Sn3(SO4)2(SeO4)4 in P-1 by r2SCAN+rVV10 -> density-of-states mass of the electrons 0.68 mₑ, density-of-states mass of the holes 10.59 mₑ, electrons' least distance to the next band, among the states near their edge 1.35 eV, electron mass in the lightest direction 0.61 mₑ, electron mass in the heaviest direction 0.91 mₑ, distance from the electrons' edge to the other spin's 0.00 eV
ZnSc3Ga3O10 in P2/m by r2SCAN -> bulk modulus 189 GPa
Ag2PbMgS4 in I-4, V(Ag)[0] defect, Ag-rich limit by r2SCAN+rVV10 -> formation energy 1.18 eV
(100)-oriented Ba3Al12S20 surface in P21 by r2SCAN (remark: on (100), with the saddle 0.59 eV below the gas) -> barrier to splitting gaseous NH3 in r2SCAN 0.00 eV
antimony pentoxide in C2/c, ISPIN = 1 by r2SCAN -> density 6.65 g/cm³, cohesive energy 4.17 eV/atom; vs lab value: Sb2O5 (C2/c): density 6.7 g/cm³, cohesive energy 4.2 eV per atom
La2YTaO7 in Cmcm by PBEsol -> volume 14.1 Å³/atom
Pt2TlIn in P-6m2 by r2SCAN -> net magnetic moment 0.00 μB/atom
(001)-oriented molybdenum trioxide surface in Pnma by r2SCAN+U -> surface energy 0.26 J/m2
Dy(CN2)F in Cmcm by r2SCAN -> formation energy -1.89 eV/atom
Sr3Sn2Se5 in C2 by r2SCAN+rVV10 -> net magnetic moment 0.00 μB/atom
HfCu4Si2 in P42/mnm by r2SCAN -> volume 13.3 Å³/atom
(211)-oriented Mo3In surface in Pm-3n by r2SCAN -> surface energy 2.50 J/m2
(111)-oriented B-vanadium pentoxide surface by r2SCAN+U+rVV10 -> ionization energy 8.04 eV
K2Sn2O3 in P42/nnm by r2SCAN+rVV10 -> formation energy -1.63 eV/atom
(30-31)-oriented LaNi2Zn3 surface in P6/mmm, ISPIN = 1 by r2SCAN -> surface energy 1.27 J/m2
Hf2O3Te in P21/c by HSE06 -> calculated least direct gap 1.95 eV